At the r²SCAN level, the Σ7 (111) twist grain boundary in rock-salt TiN shows a largest cavity radius, center to nearest nucleus of 1.86 Å.
At the HSE level, interstitial Co in GeAsSe [Pnna] (remark: a lower state may be missing; this method missed its lab check on levels) shows an E_ZPL (electron capture, initial charge +2) of 1.45 eV, a Franck–Condon relaxation energy on electron trapping by the +2 charge state of 0.07 eV, an emission peak energy for radiative electron capture in charge state +2 of 1.37 eV and a free-to-bound emission linewidth at 300 K (electron capture in charge state +2) of 0.14 eV.
At the HSE06 on r2SCAN+rVV10 geometries level, the P21/c monoclinic phase of Hf0.5Zr0.5O2 with La dopants on 12.5% of cation sites and Ta co-dopants on 12.5% (zero external stress, random alloy modelled by one Hf12Zr12La4Ta4O64 SQS) (remark: not checked against measurements; the polar phase is strongly distorted) shows a top of the occupied states relative to that of the polar Pca2_1 phase, anion-aligned of 0.15 eV and a conduction band minimum relative to that of the polar Pca21 phase (aligned at the anions) of -0.28 eV.
According to r²SCAN, an O atom (bonded to 1 In, 1 Ga and 1 Zn at 1.80 to 2.12 Å) in low-density a-InGaZnO4 (ρ = 5.53 g/cm³) (defect-free, melt-quenched sample 5) (remark: such values missed their lab check; a learned potential made the glass; the sign means little, as η is near 1) has a ¹⁷O quadrupole coupling constant (C_Q) of 3.20 MHz and an asymmetry ηQ of the quadrupole coupling tensor of 1.
According to harmonic transition-state theory on optB88-vdW//rev-vdW-DF2, the surface reaction RuCl2(CO)3(ads) + BH2(ads) → RuCl(CO)3(ads) + BH2Cl(ads) on Ru(0001) (remark: the same calculation in rev-vdW-DF2 missed its lab check on barriers; only an estimate, as no saddle converged) has a log10 of the forward reaction rate per site in s⁻¹ at unit coverages and 200 °C of 6.5, a log10 of the forward reaction rate per site in s⁻¹ at unit coverages and 300 °C of 7.5, a log10 of the forward reaction rate per site in s⁻¹ at unit coverages and 400 °C of 8.2 and a log10(k_rev/s⁻¹) at 300 °C, per site at unit coverages of 6.0.
At the DD-PBE0 on r2SCAN+rVV10 geometries level, the anatase phase of TiO2 (film orientation: (101), biaxial strain: +3%, SG: C2/m) (remark: not checked against measurements) shows a calculated energy gap of 3.54 eV.
At the LAK level, La1 Pd2 Si2 [I4/mmm, #139] (remark: not checked against measurements) shows a product of bulk resistivity and electron mean free path for current along a, with constant mean free path of 15.5 ×10⁻¹⁶ Ω m², a resistivity–mean free path product for transport along c, constant-λ approximation of 8.58 ×10⁻¹⁶ Ω m² and an orientation-averaged ρ₀λ figure of merit in the constant-mean-free-path approximation of 12.2 ×10⁻¹⁶ Ω m².
At the r2SCAN ΔSCF on r2SCAN+rVV10 geometries level, a surface Al atom (bonded to 3 O, and to C of the adsorbate; 0.7 Å above the adsorbate-free surface's top heavy atom) beside reacted SiMe3(OH) (split into C2H7OSi (on Al and O) and CH3 (on Al)) on clean α-Al2O3(0001) (0.73 nm⁻² coverage) (remark: its lab check passed, but had no case like this; other products may be lower) shows an Al 2p3/2 binding energy shift relative to the substrate peak of -0.69 eV, a ΔBE_initial(Al 2p3/2) vs. substrate peak of -0.95 eV and a final-state contribution to the Al 2p3/2 core-level shift relative to the substrate peak of 0.26 eV.
At the r2SCAN+rVV10 level, Ti-doped polar orthorhombic HfO2 (Pca2₁) with Ti on 6.25% of cation sites ((111) film, in-plane biaxial strain -2%, a single quasi-random Hf30Ti2O64 configuration) shows a mean Bader charge on Ti atoms of 2.36 e, a mean Bader charge on Hf atoms of 2.72 e and a mean Bader charge on O atoms of -1.35 e.
According to r²SCAN, the point defect O(i) in monoclinic hafnium oxide (charge state +2) (remark: such values missed their lab check) has an O 1s binding energy shift relative to defect-free bulk in the initial-state approximation (single atom 0.0 Å from the defect centre) of 6.15 eV, an initial-state ΔEB(O 1s), defective minus perfect crystal, for a single atom 1.5 Å from the defect centre (lower signed value of 2 site types there) of 3.73 eV, an initial-state O 1s core-level binding energy shift relative to the pristine crystal for an atom 1.5 Å from the defect center (higher value of 2 inequivalent site types at that distance) of 3.84 eV, an initial-state ΔEB(O 1s), defective minus perfect crystal, for a single atom 2.4 Å from the defect centre (lower signed value of 2 site types there) of 0.39 eV, an initial-state O 1s core-level binding energy shift relative to the pristine crystal for an atom 2.4 Å from the defect center (higher value of 2 inequivalent site types at that distance) of 0.47 eV and an O 1s binding energy shift relative to defect-free bulk in the initial-state approximation (single atom 2.6 Å from the defect centre) of 0.32 eV.
According to PBE0-D3(BJ)/SMD//B3LYP-D4 with no outer waters and a literature proton hydration energy, the aqueous equilibrium [MoO2(C6H5O2)(OH)(H2O)] ⇌ [MoO2(C6H4O2)(OH)(H2O)]⁻ + H⁺ (ligand, in any protonation state: catecholate) (remark: the same calculation in ωB97M-V/SMD missed its lab check; the method's mean absolute error on like measurements is 4.1 log units) has a −log₁₀ Ka (T = 25 °C) of 0.2.
According to ωB97M-V without VV10//ωB97X-D3(BJ), gaseous ZrCp (name: (cyclopentadienyl)zirconium) (remark: not checked against measurements; a ground state's spin is unsure) has an orientationally averaged static electronic polarizability of 30.4 Å3.
At the GGA-PBEsol level, the band of the bend of SiH bonded to Ge and two Si (4 modes per cell) at the reacting site before the step H* + H* → H2(g) (at two bonded surface atoms (Si-H and Ge-H)) on H-covered Si(110) (1.3 nm² cell) shows a mean harmonic wavenumber weighted by IR intensity of 591 cm-1.
At the r2SCAN+rVV10 level, an O atom (in C4H10AlO4; bonded to C and O; accepting an H bond from O) of the adsorbed product of the step O-AlMe(OiPr)* + O3 → O-Al(OiPr)(OOOMe)* (earlier: AlMe2(OiPr) monomer binds at O-H and loses Me as CH4) on α-cristobalite SiO2(101) with 4.9 Q³ silanols/nm² (0.61 nm⁻² coverage) (remark: the product may have lower forms) shows an O–C bond length of 1.42 Å, an oxygen–oxygen bond length of 1.50 Å, a H···A distance as acceptor A in O–H···A of 1.56 Å and a vertical position with respect to the top non-H surface atom prior to adsorption of 1.6 Å.
At the a collision-limit estimate on r2SCAN-D4//PBE0-D3(BJ) with Lindemann falloff level, the gas-phase reaction CH3 → CH2 + H (remark: not checked against measurements) shows a log₁₀ kub (s⁻¹), upper bound at T = 300 °C and p(N2) = 100 Pa of -29.7.
At the HSE level, O-vacancy defect near the interface of an amorphous Al2O3 film on amorphous In3GaZn2O8 (site in the amorphous Al2O3 film, 2.1 Å off interface 2, CN = 2 (Al)) (remark: one site in one model; one charge is only metastable; not converged with the cell's size; a lower structure may be missing; this method missed its lab check; includes rebonding) shows a configuration coordinate displacement ΔQ for the +2/0 transition of 20.0 amu^½ Å.